| crystal | symmetry | theory | result |
|---|---|---|---|
| Zn2MnSe3 | Cc | r2SCAN shifted to the HSE06 gap | 589 nm refractive index along an indicatrix axis inclined at 11° to a 2.60; refractive index at 589 nm in a direction 11° from the b axis 2.60; refractive index approximately perpendicular to (001) at a wavelength of 589 nm 2.61 |
| Mg4Pt5Ga | P4/mmm | r²SCAN | bulk modulus B0 145 GPa |
| Li3SmTe3 | R-3 | r2SCAN+rVV10 | number of electrons in occupied 5d states per Sm atom 1.9; number of electrons in occupied 5s states per Te atom 1.7; barycentre of the filled part of the Te 5s band referenced to the valence band edge Ev -10.12 eV; number of electrons in occupied 5p states per Te atom 5.0; barycentre of the filled part of the Te 5p band referenced to the valence band edge Ev -1.66 eV |
| La4Zn3O9 | Pnma | r²SCAN | modulus of elasticity in shear 50.3 GPa; Young's modulus 130 GPa; Poisson's ratio ν 0.30; mass per unit volume 6.68 g/cc; bulk modulus of elasticity 106 GPa; universal elastic anisotropy index 0.19 |